Simulation summary

## 1.05 µm of AlAs, doped to 1e15 cm⁻³
VASP (mBJ) results
remark: an upper limit
log10 tunneling leakage at breakdown: -20 A/cm²

## 4H-C layer with a thickness of 10 µm and a doping concentration of 2×10¹⁵ cm⁻³
Band-to-band tunnelling model with HSE06 gap and PBE momentum matrix elements results
remark: an upper limit
log10 tunneling leakage at breakdown: -20 A/cm²

## 17 µm thick 3C-BN layer doped at 2 × 10¹⁵ cm⁻³
Band-to-band tunnelling model with HSE06 gap and PBE momentum matrix elements results
remark: an upper limit
log10 tunneling leakage at breakdown: -20 A/cm²

## 20 µm of 3C-SiC, doped to 4e15 cm⁻³
Band-to-band tunnelling model with HSE06 gap and PBE momentum matrix elements results
remark: an upper limit
log10 tunneling leakage at breakdown: -20 A/cm²